Simulation summary

triclinic Au3Sn3Bi2Sb (No. 1) was studied in MACE-MPA-0 (machine-learned potential), where its K0 equals 48 GPa.
A neutral Na monovacancy (site 4 of 4) in monoclinic Na4FeO3 (No. 9) (cell size N_atoms = 32) was studied in GGA-PBEsol, where its net spin magnetic moment per cell equals 15 μB and its maximum local spin moment equals 3.124 μB.